| Crystal | Space group | Case | Method | Remark | Result |
|---|---|---|---|---|---|
| 2H-SiC | P63mc | In substituting for Si, 1 in 18 | DFT-HSE06 | doubtful | net spin moment of the cell 0.000 μB; largest spin moment on one atom 0.000 μB |
| GeSi2N4 | Pm, no. 6 | In replacing Ge (In_Ge) (site 2 of 2), on 1 of 4 sublattice sites | DFT-PBEsol | doubtful: the moment doesn't fit the electron count, so bands are partly filled on this k-mesh | net spin moment of the cell 0.664 μB; largest spin moment on one atom 0.157 μB |
| YLuF6 | P2/m, no. 10 | Zr replacing Y (Zr_Y), on 1 of 4 sublattice sites | DFT-PBE | - | net spin moment of the cell 1 μB; largest spin moment on one atom 0.740 μB |
| GaAlN2 | P3m1, no. 156 | neutral vacancy on the Ga sublattice (V_Ga), 36-site supercell | DFT-r2SCAN | doubtful | net spin moment of the cell 3 μB |
| SnSi4C5 | R3m | As substituting for C (site 2 of 5), 1 in 15 | DFT-HSE06 | doubtful | net spin moment of the cell 0.500 μB; largest spin moment on one atom 0.020 μB |
| Ga2AlP3 | P3m1, no. 156 | neutral vacancy on the Al sublattice (V_Al), 24-site supercell | DFT-PBE | doubtful: the moment doesn't fit the electron count, so bands are partly filled on this k-mesh | net spin moment of the cell 0.886 μB; largest spin moment on one atom 0.188 μB |
| Ba2MgB6O12 | R-3, no. 148 | K replacing Ba (K_Ba), on 1 of 4 sublattice sites | WC | doubtful: the moment doesn't fit the electron count, so bands are partly filled on this k-mesh | net spin moment of the cell 0.838 μB; largest spin moment on one atom 0.150 μB |
| Mg2SnSiO6 | R3, no. 146 | B replacing Si (B_Si), on 1 of 4 sublattice sites | revTPSS | - | net spin moment of the cell 1 μB; largest spin moment on one atom 0.206 μB |
| InGa2AlO6 | R3, no. 146 | Ti replacing In (Ti_In), on 1 of 4 sublattice sites | DFT-PBEsol | doubtful: the moment doesn't fit the electron count, so bands are partly filled on this k-mesh | net spin moment of the cell 0.897 μB; largest spin moment on one atom 0.695 μB |
| Zr2SSe2Te | P3m1, no. 156 | Ta replacing Zr (Ta_Zr) (6-fold site), on 1 of 8 sublattice sites | DFT-PBEsol | doubtful | net spin moment of the cell 0.414 μB; largest spin moment on one atom 0.103 μB |
| YScSi2O7 | C2 | Bi substituting for Si, 1 in 6 | vdW-DF-cx | - | net spin moment of the cell 1 μB; largest spin moment on one atom 0.332 μB |
| Ge3Si3N8 | R3, no. 146 | B replacing Si (B_Si), on 1 of 6 sublattice sites | DFT-PBE | doubtful | net spin moment of the cell 0.417 μB; largest spin moment on one atom 0.084 μB |
| ScInN2 | R-3m, no. 166 | Ti replacing In (Ti_In), 25% titanium-substituted, +1.6% equibiaxial strain in (0001) ∥ cubic {111} | DFT-PBEsol | doubtful | net spin moment of the cell 0.217 μB; largest spin moment on one atom 0.107 μB |
| Na3OCl | Pm-3m | Te substituting for Cl, 1 in 8 | DFT (LDA) | - | net spin moment of the cell 1 μB; largest spin moment on one atom 0.231 μB |
| spinel CdCr2S4 | Fd-3m | Co substituting for Cr, 25% Co | DFT-PBEsol | - | net spin moment of the cell 9 μB; largest spin moment on one atom 2.626 μB |
| Hf3S5Se | P3m1, no. 156 | neutral vacancy on the S sublattice (V_S) (site 2 of 5), 36-site supercell | PBE+D3(BJ) | doubtful: the moment doesn't fit the electron count, so bands are partly filled on this k-mesh | net spin moment of the cell 1.708 μB; largest spin moment on one atom 0.237 μB |